Computed values

Q: What does B3LYP-D4/C-PCM with no outer waters give for [Cu(C10H12N2O8)(H2O)]³⁻(aq) (distorted trigonal bipyramidal, singlet, ligand bound by 2 amine N and 2 carboxyl O; ligand, in any protonation state: ethylenediaminetetraacetate)?
A: The shortest copper–carboxyl oxygen bond length is 2.155 Å, the Cu–O(ligand carboxyl) bond length (max.) is 2.370 Å, the shortest bond length from Cu to the ligand's amine N is 2.219 Å, the longest bond length from Cu to the ligand's amine N is 2.333 Å and the Cu–O(water) bond distance is 2.157 Å.